First-principles data

## free pair of neutral carbon and barium atoms, lowest electronic state found, unrestricted calculation
scalar-relativistic r²SCAN results
number of excess majority-spin electrons at a distance of 1.6 Å: 0.00
number of excess majority-spin electrons at a distance of 1.8 Å: 0.00
number of excess majority-spin electrons at a distance of 2 Å: 2

## free pair of neutral neon and iron atoms, lowest electronic state found, unrestricted calculation
scalar-relativistic r²SCAN results
number of excess majority-spin electrons at a distance of 1.1 Å: 2
number of excess majority-spin electrons at a distance of 1.2 Å: 2
number of excess majority-spin electrons at a distance of 1.3 Å: 4
number of excess majority-spin electrons at a distance of 1.4 Å: 4
number of excess majority-spin electrons at a distance of 1.5 Å: 4
number of excess majority-spin electrons at a distance of 1.6 Å: 4

## an isolated pair of neutral La and Tl atoms, lowest electronic state found, spin-unrestricted
scalar-relativistic r²SCAN results
number of excess majority-spin electrons at a distance of 0.4 Å: 0.00
number of excess majority-spin electrons at a distance of 0.45 Å: 0.00
number of excess majority-spin electrons at a distance of 0.5 Å: 0.00
number of excess majority-spin electrons at a distance of 0.6 Å: 0.00
number of excess majority-spin electrons at a distance of 0.7 Å: 4
number of excess majority-spin electrons at a distance of 0.8 Å: 0.00

## free pair of neutral cadmium and platinum atoms, lowest electronic state found, unrestricted calculation
scalar-relativistic Hartree-Fock results
remark: unlike r2SCAN's
number of excess majority-spin electrons at a distance of 1.2 Å: 2
number of excess majority-spin electrons at a distance of 2.2 Å: 2
number of excess majority-spin electrons at a distance of 2.4 Å: 2

## free pair of neutral bromine and tungsten atoms, lowest electronic state found, unrestricted calculation
scalar-relativistic Hartree-Fock results
remark: unlike r2SCAN's
number of excess majority-spin electrons at a distance of 1.4 Å: 3
number of excess majority-spin electrons at a distance of 1.5 Å: 3
number of excess majority-spin electrons at a distance of 1.6 Å: 5

## free pair of neutral germanium and cadmium atoms, lowest electronic state found, unrestricted calculation
scalar-relativistic ωB97M-V results
remark: the basis may hold a barely bound electron too tightly; unlike r2SCAN's
number of excess majority-spin electrons at a distance of 0.35 Å: 2

## free pair of neutral argon and bromine atoms, lowest electronic state found, unrestricted calculation
scalar-relativistic r²SCAN results
number of excess majority-spin electrons at a distance of 1.1 Å: 1
number of excess majority-spin electrons at a distance of 1.2 Å: 1
number of excess majority-spin electrons at a distance of 1.3 Å: 1
number of excess majority-spin electrons at a distance of 1.4 Å: 1
number of excess majority-spin electrons at a distance of 1.5 Å: 1
number of excess majority-spin electrons at a distance of 1.6 Å: 1

## free pair of neutral tungsten and osmium atoms, lowest electronic state found, unrestricted calculation
scalar-relativistic PBE0 results
remark: unlike r2SCAN's
number of excess majority-spin electrons at a distance of 0.45 Å: 0.00

## free pair of neutral strontium and lanthanum atoms, lowest electronic state found, unrestricted calculation
scalar-relativistic Hartree-Fock results
remark: unlike r2SCAN's
number of excess majority-spin electrons at a distance of 0.5 Å: 3
number of excess majority-spin electrons at a distance of 0.6 Å: 1
number of excess majority-spin electrons at a distance of 1.2 Å: 3
number of excess majority-spin electrons at a distance of 1.6 Å: 5

## free pair of neutral neon and tin atoms, lowest electronic state found, unrestricted calculation
scalar-relativistic r²SCAN results
number of excess majority-spin electrons at a distance of 1.1 Å: 2
number of excess majority-spin electrons at a distance of 1.2 Å: 2
number of excess majority-spin electrons at a distance of 1.3 Å: 2
number of excess majority-spin electrons at a distance of 1.4 Å: 2
number of excess majority-spin electrons at a distance of 1.5 Å: 2
number of excess majority-spin electrons at a distance of 1.6 Å: 2

## free pair of neutral neon and palladium atoms, lowest electronic state found, unrestricted calculation
scalar-relativistic r²SCAN results
number of excess majority-spin electrons at a distance of 0.2 Å: 0.00
number of excess majority-spin electrons at a distance of 0.25 Å: 0.00
number of excess majority-spin electrons at a distance of 0.3 Å: 0.00
number of excess majority-spin electrons at a distance of 0.35 Å: 0.00
number of excess majority-spin electrons at a distance of 0.4 Å: 0.00
number of excess majority-spin electrons at a distance of 0.45 Å: 0.00

## an isolated pair of neutral Rb and Sr atoms, lowest electronic state found, spin-unrestricted
scalar-relativistic r²SCAN results
number of excess majority-spin electrons at a distance of 0.7 Å: 1
number of excess majority-spin electrons at a distance of 0.8 Å: 1
number of excess majority-spin electrons at a distance of 0.9 Å: 1
number of excess majority-spin electrons at a distance of 1 Å: 1
number of excess majority-spin electrons at a distance of 1.1 Å: 1
number of excess majority-spin electrons at a distance of 1.2 Å: 3

## an isolated pair of neutral Sr and Te atoms, lowest electronic state found, spin-unrestricted
scalar-relativistic r²SCAN results
number of excess majority-spin electrons at a distance of 0.3 Å: 2
number of excess majority-spin electrons at a distance of 0.35 Å: 2
number of excess majority-spin electrons at a distance of 0.4 Å: 2
number of excess majority-spin electrons at a distance of 0.5 Å: 6
number of excess majority-spin electrons at a distance of 0.6 Å: 2
number of excess majority-spin electrons at a distance of 0.7 Å: 2

## free pair of neutral silicon and tellurium atoms, lowest electronic state found, unrestricted calculation
scalar-relativistic Hartree-Fock results
remark: unlike r2SCAN's
number of excess majority-spin electrons at a distance of 0.4 Å: 2

## free pair of neutral germanium and niobium atoms, lowest electronic state found, unrestricted calculation
scalar-relativistic r²SCAN results
number of excess majority-spin electrons at a distance of 1.3 Å: 3
number of excess majority-spin electrons at a distance of 1.4 Å: 3
number of excess majority-spin electrons at a distance of 1.5 Å: 3
number of excess majority-spin electrons at a distance of 1.6 Å: 3
number of excess majority-spin electrons at a distance of 1.8 Å: 3
number of excess majority-spin electrons at a distance of 2 Å: 3

## free pair of neutral copper and tungsten atoms, lowest electronic state found, unrestricted calculation
scalar-relativistic LDA results
remark: unlike r2SCAN's
number of excess majority-spin electrons at a distance of 1.1 Å: 3